First-principles data

copper [Fm-3m], Ir_Cu + H_i defect complex, 108-site supercell, pair separation 1.69 Å, 3 common host neighbors, H coordinated by 3 Cu
functional: r²SCAN
remark: not checked against measurements
binding energy E_b (positive values indicate an attractive interaction): -0.082 eV

one P atom on free-standing monolayer h-BN with a six-atom hole (one ring) whose 6 rim atoms each carry one H
functional: rev-vdW-DF2 on r²SCAN+rVV10 geometries
remark: barely checked against measurements; a lower state that displaces an atom of the sheet isn't counted
binding energy E_b at the lowest-energy site (with respect to the isolated atom, positive for binding): 0.61 eV
lowest-energy-site energy relative to adsorption on the pristine layer: -0.45 eV